a (110)-oriented Y5PtAu4 surface (P4/mmm) (5.0-Å-thick slab) was studied in hybrid DFT (HSE06), where its electron work function equals 3.25 eV.
Within hybrid DFT (HSE06), Sb_{Sn} in SnSi5C6 (P-4m2) (1/4 substitution) (remark: doubtful: it includes the strain energy of another functional's geometry) is found to have a ΔE_sub of 1.64 eV.
Within HSE12s, wurtzite-derived orthorhombic ZnSnN2 (Pna2_1) is found to have a calculated min. direct gap of 1.530 eV.
The (001) surface of AcBr2I (Cmcm) (9.5 Å film) was studied in DFT-PBEsol, where its IP equals 6.62 eV.
Vanadium replacing lead in CaPbF6 (Fm-3m) (1/4 substitution) was studied in hybrid DFT (HSE06) (remark: doubtful: it includes the strain energy of another functional's geometry), where its ΔE_sub equals -5.46 eV.
Within hybrid DFT (HSE06), V_{Mg}⁰ (next to 6 Mg, 4 Pt and 2 Zr) in Mg3ZrPt2 (Pmc2_1) (supercell of 24 atoms) is found to have a DOS within ~0.4 eV of E_F of 0.435 states/eV per atom.
a (311)-oriented Cu3Au-type MnNi3 surface (5.3-Å-thick slab) was studied in hybrid DFT (HSE06) (remark: doubtful: it includes the strain energy of another functional's geometry), where its surface formation energy equals 2.00 J m⁻².
The (001) surface of MgSc3In (Cmcm) (4.6 Å film) was studied in vdW-DF-cx, where its electron work function equals 2.90 eV.
Within MS-PBEl, a (110)-oriented Li2CdSb surface (Fm-3m) (9.5-Å-thick slab) is found to have an electron work function of 3.46 eV.
KNa2YBr5Cl (P1) was studied in vdW-DF-C09, where its calculated band gap equals 4.42 eV.
Within DFT-PBEsol, Y6BiSe5 (C2/m) is found to have a volume of 24.2 A^3/atom.
a (11-20)-oriented HgZn3S3Se surface (R3m) (5.9-Å-thick slab) was studied in DFT (r2SCAN), where its IP equals 6.08 eV.